First-principles data

Compound; System; Method; Remark; E_ads (negative for stable adsorption) [eV]
MeCHO adsorbed on amorphous SiO2 with 4.1 F per nm²; not dissociated, surface concentration 0.69E14 cm-2; ωB97M-V//r²SCAN+rVV10; "not checked against measurements; one small patch, and a learned potential made the glass; the surface is metastable, as it has a lower form; at best metastable, as a reacted form is lower in r2SCAN+rVV10"; -0.59